Computed values

When rhombohedral ordered AlTe₀.₂₅Se₀.₂₅S₀.₅ (space group R3m) is calculated with HSE06+D3(BJ), the mean electron effective mass is 0.44 m_e.
We ran DFT (PBEsol) on CsRhTe<sub>2</sub> (space group R-3m) and found that its mean electron effective mass is 0.17 m_e.
When BaInSb (space group P3m1) is calculated with AK13 (remark: doubtful), the mean electron effective mass is 0.22 m_e.
When AlAsGeSe (space group P3m1) is calculated with rSCAN, the mean electron effective mass is 0.45 m_e.
When Zr<sub>2</sub>TiS<sub>3</sub>H<sub>3</sub>Br<sub>3</sub> (space group Cm) is calculated with rSCAN, the mean electron effective mass is 1.38 m_e.
We ran optPBE-vdW on SiTeS (space group Ima2) and found that its mean electron effective mass is 0.55 m_e.
We ran r2SCAN meta-GGA on Ag<sub>2</sub>Al<sub>2</sub>SSe<sub>3</sub> (space group C2) and found that its mean electron effective mass is 0.18 m_e.
When Na<sub>2</sub>MoO<sub>2</sub>Te<sub>2</sub> (space group C2/c) is calculated with DFT (PBEsol), the mean electron effective mass is 3.37 m_e.
We ran r²SCAN+D3(BJ) on monoclinic SSb₂SeTe (space group P2₁/m) and found that its mean electron effective mass is 0.17 m_e.
When AgMg<sub>2</sub>GaSe<sub>4</sub> (space group I-42m) is calculated with r2SCAN meta-GGA, the mean electron effective mass is 0.17 m_e.
When CdPb<sub>3</sub>S<sub>2</sub>Se<sub>2</sub> (space group Pmm2) is calculated with HISS, the mean electron effective mass is 0.27 m_e.
We ran DFT (PBEsol) on CaGa<sub>2</sub>S<sub>3</sub>Se (space group P1) and found that its mean electron effective mass is 0.31 m_e.
When As2OS2 (space group P1) is calculated with rVV10, the mean electron effective mass is 0.30 m_e.
We ran DFT (PBEsol) on Mg<sub>3</sub>CdTe<sub>3</sub>S (space group R3m) and found that its mean electron effective mass is 0.17 m_e.
When AgScSe2 (space group I-42d) is calculated with r2SCAN meta-GGA, the mean electron effective mass is 1.05 m_e.
When SiGe<sub>3</sub>N<sub>4</sub>O<sub>2</sub> (space group P1) is calculated with r²SCAN+D3(BJ)-ATM, the mean electron effective mass is 0.37 m_e.